First-principles data

r²SCAN predicts that CrCu2Pd5 (Pbam, No. 55) has a field gradient Vzz (Cr) of 1.09 ×10²¹ V/m², a field gradient's asymmetry (Cr) of 0.41, a quadrupole coupling size (Cr) of 3.94 MHz, a highest NQR line (Cr) of 2.02 MHz, a field gradient Vzz (Cu) of -0.92 ×10²¹ V/m² and a field gradient's asymmetry (Cu) of 0.61.
r²SCAN predicts that CoHf3Si3 (C2/m, No. 12) has a shear modulus of 106 GPa, a Young's modulus of 264 GPa, a Poisson ratio of 0.24, a density of 10.2 g/cm³, a hydrostatic bulk modulus of 169 GPa and a universal anisotropy index of 0.22.